Calculated properties

r2SCAN with HSE06 band edges run on Ba6Sc2Al4O15 (space group P2/c), substitutional lanthanum on the barium site, site 4g at 0.5 0.25 0.58 finished: (+/0) charge transition level below the CBM = 0.62 eV